rhombohedral silver indium selenide AgInSe2 [#160], Pm order with 50% unlike pairs by MACE-MPA-0 (machine-learned potential) => relative energy E_rel (reference: R3m ordering) 0.000 meV per atom
monoclinic molybdenum tungsten selenide Mo3WSe8 [#6] by HSE06+D3 => relative energy E_rel (reference: R3m ordering) 0.717 meV per atom
monoclinic Ti2Ta2Ru2Co3Ni3 [#8] by HSE06 hybrid DFT (remark: doubtful: it includes the strain energy of another functional's geometry) => relative energy E_rel (reference: R3m ordering) -5.558 meV per atom
orthorhombic mercury zinc selenide HgZnSe2 [#46] by DFT (PBEsol) => relative energy E_rel (reference: R3m ordering) -6.864 meV per atom